Calculated properties

Compound	Case	Method	Remark	Core-level Zr 3d5/2 binding-energy shift (relative to the substrate's own line) [eV]
pristine (-111) facet of m-ZrO2	surface Zr atom (bonded to 6 O and H, and to C of the adsorbate; 1.5 Å below the adsorbate-free surface's top heavy atom) beside intact adsorbed Zr(NEtMe)4, adsorbate coverage of 0.75 per nm²	HSE06 ΔSCF on r2SCAN+rVV10 geometries	its lab check passed, but had no case like this; less sure, as electrons probably drifted into a level that the hole pulls down; less sure for a transition metal in a compound	-0.04